Computed values

At the rev-vdW-DF2 level, the cyclo[CH(SiI2)CHCHCHCH](a) → Cp(a) + SiI2(a) step on a Mo5Si3(110) slab with Si termination (remark: not checked against measurements) shows a reaction energy at infinite separation of the adsorbed species of 0.24 eV. According to RPBE//rev-vdW-DF2, *CH3CH2I → *C2H5 + *I on Rh(111) predosed with chlorine to 6.0 atoms nm⁻² (1.01 nm² cell) (remark: not checked against measurements) has a reaction energy at infinite separation of the adsorbed species of -0.35 eV. According to RPBE//rev-vdW-DF2, the reaction SiI2CH3* → CH3* + SiI2* on Mo/Si-terminated tetragonal MoSi2(110) (remark: not checked against measurements) has a reaction energy at infinite separation of the adsorbed species of 0.98 eV. At the RPBE//r²SCAN+rVV10 level, the etch step (*Si)2Si(OH)2 + OH(g) → (*Si)Si(OH)3 + *Si• (OH• breaking the Si-Si back bond; once the site has reacted with 1 H2O) on (111) surface of silicon with one H atop every top-layer Si atom (1.15 nm² cell) (remark: not checked against measurements; the path was followed in a higher electronic state) shows a ΔE from the separated reactants to the product of -2.49 eV. According to RPBE//rev-vdW-DF2, the reaction Si2H6* + Cl* → SiH3SiH2* + HCl* on Si-terminated PtSi(011) (axes b < a < c) precovered with 6.3 Cl per nm² (1.58 nm² cell) (remark: not checked against measurements; the layer rearranges into a higher form than its reference, and a lower one may exist) has a reaction energy at infinite separation of the adsorbed species of 0.47 eV. At the optB88-vdW//rev-vdW-DF2 level, the surface dissociation step CH3N(CH3)CH2CH2N* + * → CH3N(CH2)CH2CH2N* + H* on Co/Si-terminated CoSi2(110) (remark: not checked against measurements) shows a reaction energy at infinite separation of the adsorbed species of 0.20 eV. At the r²SCAN+rVV10 level, the ligand transfer F* + AlCl(CH3)2 → CH3* + AlFCl(CH3), which hands CH3 to a top Al atom (originally bonded to 2 O and 2 F; already with 2 CH3 in place of as many F) on fluorinated alpha-Al2O3(0001), 10.2 F/nm² (1.37 nm² cell) (remark: not checked against measurements; a state may be metastable; the starting surface has a lower form) shows a ΔE_rxn (separated reactants → separated products, lowest-energy surface configuration found) of 1.37 eV. At the r²SCAN+rVV10 level, the ligand transfer F* + Al(C2H5)3 → C2H5* + AlF(C2H5)2, which hands C2H5 to a top In atom (originally bonded to 3 O and 3 F) on fluorinated bixbyite In2O3(111), with 3.4 F per nm² (1.78 nm² cell) (remark: not checked against measurements) shows an overall reaction energy, separated reactants to separated products of -0.19 eV, a ΔE from separated reactants to adsorbed products, prior to desorption of -2.78 eV and a reaction energy of the product desorption step of 2.59 eV. According to RPBE//rev-vdW-DF2, the reaction Al(CH3)2* → Al(CH3)* + CH3* on Al-terminated D0₂₃-ZrAl3(110) (remark: this method puts whole depositions too far uphill) has a reaction energy at infinite separation of the adsorbed species of -0.23 eV. At the optB88-vdW//rev-vdW-DF2 level, the step TaI* → Ta* + I* on the Si-terminated TaSi2(10-12) surface with a Si precoverage of 15.7 nm⁻² (1.53 nm² cell) (remark: this method puts whole depositions too far uphill; the surface itself rearranges; the layer rearranges into a lower form than its reference; an adsorbed state may be short-lived; the layer is metastable) shows a reaction energy at infinite separation of the adsorbed species of 0.58 eV. According to optB88-vdW//rev-vdW-DF2, the dissociation of adsorbed MoO2NBr into adsorbed MoO2Br and N on Mo/N-terminated β-Mo2N(001) (remark: this method puts whole depositions too far uphill) has a reaction energy at infinite separation of the adsorbed species of -0.24 eV. According to r²SCAN+rVV10, the etch step XeF2(g) → F (on 1 Ru) + XeF (on 2 Ru) (XeF2 breaking its Xe-F bond) on Ru (10-10) surface, no adsorbates (0.92 nm² cell) (remark: not checked against measurements; its electronic state is in doubt; r2SCAN+rVV10's magnetism here may be an artefact) has a ΔE from the separated reactants to the product of -3.11 eV. At the optB88-vdW//rev-vdW-DF2 level, the reaction C2* → 2 C* on Al/Cu-terminated θ-CuAl2(101) (remark: not checked against measurements; the surface itself rearranges) shows a reaction energy at infinite separation of the adsorbed species of 0.16 eV. At the rev-vdW-DF2 level, the reaction Al(CH3CH(CH2)CH3)Cl2* → Al(CH3CH(CH2)CH3)Cl* + Cl* on Al/Ru-terminated RuAl(110) (remark: this method puts whole depositions too far uphill) shows a reaction energy at infinite separation of the adsorbed species of 0.12 eV. According to RPBE//r²SCAN+rVV10, the reaction Bi (adatom) + Si (top layer) → Bi (top layer) + Si (adatom) (an adatom's exchange into the top layer) on clean Si0.75Ge0.25(001)-(2×1) at the in-plane lattice constant of Si (−1.0% strain) (2.36 nm² cell) (remark: not checked against measurements; one random arrangement of the alloy) has an E_rxn of 0.04 eV and an energy of reaction to the product, lowest-energy site found of -0.08 eV. At the optB88-vdW//rev-vdW-DF2 level, the surface dissociation step CH3O* + * → HCHO* + H* on Si/Ti-terminated Ti5Si3(0001) (remark: not checked against measurements; the program warned about an electronic state) shows a reaction energy at infinite separation of the adsorbed species of -0.65 eV.